Computed values

Crystal	Symmetry	Case	Theory	E_ads(H) on an anion [eV]
(1 1 0) pyrochlore Y2Mn2O7 surface	-	on: anion	DFT-r2SCAN	-1.99
Ba2RuO3	Immm	(001) surface	DFT-r2SCAN	0.58